## amorphous (Y2O3)0.55(SiO2)0.45
r2SCAN+rVV10 results
remark: a learned potential made the glass
material density: 4.55 g/cm^3

## amorphous Si0.7Al0.13Zr0.09Y0.08O0.987N0.605
r2SCAN with HSE06's shift results
remark: a learned potential made the glass
calculated Tauc gap: 4.326 eV
RI at 633 nm: 1.854